Calculated properties

We ran PBEsol+DMFT on MnAgCuAl in F-43m, #216 ((001) biaxial strain, ε = +1%) and found that its largest lasting moment of a d shell in the paramagnet is 3.484 μB and its largest instantaneous moment of a d shell is 3.622 μB.

We ran PBEsol+DMFT on layered perovskite Sr2VO4 and found that its largest lasting moment of a d shell in the paramagnet is 0.691 μB, its largest instantaneous moment of a d shell is 1.577 μB and its mass enhancement of the quasiparticles is 2.139.

We ran PBEsol+DMFT on VTe3 in P2_1/m, #11 and found that its largest lasting moment of a d shell in the paramagnet is 0.812 μB, its largest instantaneous moment of a d shell is 2.051 μB and its mass enhancement of the quasiparticles is 1.897.

When SnV2S5Te in P3m1, #156 ((0001) biaxial strain, ε = +1.5%) is calculated with PBEsol+DMFT, the largest lasting moment of a d shell in the paramagnet is 0.707 μB, the largest instantaneous moment of a d shell is 1.918 μB and the mass enhancement of the quasiparticles is 1.598.

We ran PBEsol+DMFT on Mn2Pt3Au3 in Pmmm, #47 and found that its largest lasting moment of a d shell in the paramagnet is 4.064 μB and its largest instantaneous moment of a d shell is 4.147 μB.

We ran PBEsol+DMFT on RuCoNi in P3m1 and found that its largest lasting moment of a d shell in the paramagnet is 1.068 μB, its largest instantaneous moment of a d shell is 1.700 μB and its mass enhancement of the quasiparticles is 2.232.

We ran PBEsol+DMFT on CrCo2Ge in Fm-3m, #225 (-4.5% (110) biaxial strain, out-of-plane dimension fixed) and found that its largest lasting moment of a d shell in the paramagnet is 2.339 μB and its largest instantaneous moment of a d shell is 2.856 μB.

When TaRuCoGa in F-43m, #216 ((111) biaxial strain, ε = +2%) is calculated with PBEsol+DMFT, the largest lasting moment of a d shell in the paramagnet is 0.590 μB, the largest instantaneous moment of a d shell is 1.499 μB and the mass enhancement of the quasiparticles is 1.803.

We ran PBEsol+DMFT on ZrMnTe4 in P-3m1, #164 (lattice fixed to that of TiMnTe4) and found that its largest lasting moment of a d shell in the paramagnet is 3.066 μB and its largest instantaneous moment of a d shell is 3.304 μB.

We ran PBEsol+DMFT on PdAu4Ag3 in I4/mmm, #139 ((001) biaxial strain, ε = +2.4%) and found that its largest lasting moment of a d shell in the paramagnet is 0.018 μB, its largest instantaneous moment of a d shell is 0.594 μB and its mass enhancement of the quasiparticles is 1.006.

When Rb2MnCl4 in I4/mmm is calculated with PBEsol+DMFT, the largest lasting moment of a d shell in the paramagnet is 4.843 μB and the largest instantaneous moment of a d shell is 4.859 μB.

We ran PBEsol+DMFT on Ni6AlTe2 in I4mm, #107 (uniaxial strain ε = -1.5% along [001]) and found that its largest lasting moment of a d shell in the paramagnet is 0.142 μB, its largest instantaneous moment of a d shell is 1.001 μB and its mass enhancement of the quasiparticles is 1.457.

When ZrMnNi6 in P4/mmm, #123 is calculated with PBEsol+DMFT, the largest lasting moment of a d shell in the paramagnet is 3.602 μB and the largest instantaneous moment of a d shell is 3.749 μB.

We ran PBEsol+DMFT on TiBi2FeO6 in R3, #146 and found that its largest lasting moment of a d shell in the paramagnet is 3.800 μB and its largest instantaneous moment of a d shell is 3.831 μB.

When Fe6GaMg in P4/mmm is calculated with PBEsol+DMFT, the largest lasting moment of a d shell in the paramagnet is 2.099 μB and the largest instantaneous moment of a d shell is 2.463 μB.

We ran PBEsol+DMFT on PtPd3Ni4 in I4/mmm, #139 and found that its largest lasting moment of a d shell in the paramagnet is 0.490 μB, its largest instantaneous moment of a d shell is 1.060 μB and its mass enhancement of the quasiparticles is 2.138.

When HoCo3Cu2 in P6/mmm is calculated with PBEsol+DMFT, the largest lasting moment of a d shell in the paramagnet is 0.741 μB, the largest instantaneous moment of a d shell is 1.562 μB and the mass enhancement of the quasiparticles is 2.418.

When VTe2 in P6_3mc, #186 is calculated with PBEsol+DMFT, the largest lasting moment of a d shell in the paramagnet is 0.923 μB, the largest instantaneous moment of a d shell is 2.108 μB and the mass enhancement of the quasiparticles is 1.889.

When LaY2Co4In2 in C2/m, #12 is calculated with PBEsol+DMFT, the largest lasting moment of a d shell in the paramagnet is 0.465 μB, the largest instantaneous moment of a d shell is 1.516 μB and the mass enhancement of the quasiparticles is 1.609.

We ran PBEsol+DMFT on ScTiCoIn in P4mm and found that its largest lasting moment of a d shell in the paramagnet is 0.304 μB, its largest instantaneous moment of a d shell is 1.637 μB and its mass enhancement of the quasiparticles is 1.265.

We ran PBEsol+DMFT on FeZnPb2O6 in R3, #146 (uniaxial strain ε = +1.5% along [0001]) and found that its largest lasting moment of a d shell in the paramagnet is 4.636 μB and its largest instantaneous moment of a d shell is 4.676 μB.

We ran PBEsol+DMFT on ReCoSi in P-62m, #189 and found that its largest lasting moment of a d shell in the paramagnet is 0.219 μB, its largest instantaneous moment of a d shell is 1.385 μB and its mass enhancement of the quasiparticles is 1.301.

We ran PBEsol+DMFT on CrPt2In in P4/mmm, #123 and found that its largest lasting moment of a d shell in the paramagnet is 4.240 μB and its largest instantaneous moment of a d shell is 4.340 μB.

When Ti2Ag in I4/mmm, #139 (uniaxial strain ε = -0.75% along [100]) is calculated with PBEsol+DMFT, the largest lasting moment of a d shell in the paramagnet is 0.119 μB, the largest instantaneous moment of a d shell is 1.680 μB and the mass enhancement of the quasiparticles is 1.181.